{"compound": "SbVO4", "space_group": "P21/c", "system": "(001) surface, 5.2 Å film", "method": "DFT (r2SCAN)", "remark": "not the ground state", "surface energy [J/m²]": 0.71}
{"compound": "tetragonal As₄BeCdSn₂", "space_group": "I4̄2m", "system": "Mg-on-Be substitution, 1 in 5", "method": "PBE0", "calculated widest gap near the Fermi level [eV]": 1.294, "calculated gap between filled and empty levels [eV]": 1.294}
{"compound": "monoclinic CaF₈Zn₃", "space_group": "Cm", "system": "neutral F vacancy (site 5 of 8), 36-atom cell", "method": "DFT-PBEsol", "calculated widest gap near the Fermi level [eV]": 3.608, "calculated gap between filled and empty levels [eV]": 0.000}
{"compound": "cubic MnTa(110) slab", "space_group": "Pm3̄m", "system": "6.4 Å film", "method": "optPBE-vdW", "work function [eV]": 4.85}
{"compound": "cubic potassium niobate", "space_group": "Fd3̄m", "system": "Zr-on-Nb substitution, 1 in 8", "method": "DFT-PBEsol", "substitution energy [eV]": 0.80}
{"compound": "CaCuP₂", "system": "(100) film, about 10 Å thick (on the ordered crystal's own axes), with La for the outermost Ca", "method": "TASK", "work function [eV]": 3.87}
{"compound": "V2IrTe6", "space_group": "C2/m", "system": "(010) surface, 4.0 Å film", "method": "hybrid DFT (HSE06)", "density of states within about 0.2 eV of the Fermi level [states/eV per atom]": 0.290, "spin polarisation near the Fermi level [%]": 38.77, "largest spin moment on one atom [μB]": 1.828}
{"compound": "NaCu3ZrTeSeS2", "space_group": "Cm", "method": "DFT (LDA)", "volume [Å³ per atom]": 20.9}
{"compound": "EuRhSi3", "space_group": "I4mm", "system": "(100) surface, 6.2 Å film", "method": "DFT-PBEsol", "mean distance to the nearest neighbour [Å]": 2.496, "distance between the film's outermost nuclei [Å]": 4.252, "shortest distance between two atoms [Å]": 2.317}
{"compound": "GaAlAsSb", "space_group": "R3m", "system": "(11-20) surface, 8.4 Å film", "method": "hybrid DFT (HSE06)", "remark": "doubtful: it includes the strain energy of another functional's geometry", "surface energy [J/m²]": 0.57}
{"compound": "hexagonal tungsten mononitride", "space_group": "P6̄m2", "method": "AM05", "density of states within about 0.4 eV of the Fermi level [states/eV per atom]": 0.515}
{"compound": "tetragonal CuMgP(001) slab", "space_group": "P4/nmm", "system": "12.2 Å film", "method": "hybrid DFT (HSE06)", "calculated smallest direct gap [eV]": 0.925}